DFT results

| Crystal | Case | Method | Remark | Result |
|---|---|---|---|---|
| α-cristobalite SiO$_2$(101) slab bearing 4.9 single silanols (≡Si-OH) per square nanometer of surface | band of the rock of CH3 bonded to C (mixed with the rock of CH2 bonded to C and O; the highest in wavenumber of 3 such; 3 modes per cell) at the reacting site after the step O-H* + Hf(OEt)4 → O-Hf(OEt)3* + EtOH, A$_{cell}$ = 1.6 nm² | r²SCAN+rVV10 | such values missed their lab check in r2SCAN+rVV10; the product may have lower forms | harmonic wavenumber (intensity-weighted mean) 1174 cm-1; harmonic wavenumber with D in place of H 966 cm-1 |
| β-Si$_3$N$_4$(0001) with surface densities of 6.0 nm⁻² for NH$_2$ and 6.0 nm⁻² for NH | band of the rock of CH3 bonded to N (the 2nd highest in wavenumber of 3 such; one mode per cell) at the reacting site after the step N-Hf(NH2)(NMe2)2* + NH3 → N-Hf(NH2)2(NMe2)* + HNMe2 (earlier: Hf(NMe2)4 binds at N-H and loses NMe2 as HNMe2, then NH3 replaces the grafted group's NMe2 with NH2, releasing HNMe2), A$_{cell}$ = 1.5 nm² | r²SCAN+rVV10 | such values missed their lab check in r2SCAN+rVV10; the product may have lower forms | harmonic wavenumber 1147 cm-1; harmonic wavenumber with D in place of H 922 cm-1 |